| Compound | System | Theory | Remark | Ir 4f7/2 binding energy (referenced to the Fermi level, calibrated to one measured line) [eV] | ΔE_B(Ir 4f7/2) relative to the substrate line [eV] | Initial-state Ir 4f7/2 chemical shift referenced to the substrate signal [eV] | Ir 4f7/2 core-level shift from the substrate line (final-state part only) [eV] |
|---|---|---|---|---|---|---|---|
| Ir(111) surface with a 1/4 ML (2×2) oxygen overlayer in fcc hollow sites | surface Ir atom (bonded to O and 9 Ir, and to W of the adsorbate; 1.1 Å below the adsorbate-free surface's top heavy atom; one of 2 alike) beside reacted W(CO)6 (split into C4O4W (on Ir and O) and 2 × CO (on Ir)), coverage 0.98 per nm² | r2SCAN ΔSCF on r2SCAN+rVV10 geometries | its lab check passed, but had no case like this; other products may be lower | 60.72 | -0.09 | -0.12 | 0.03 |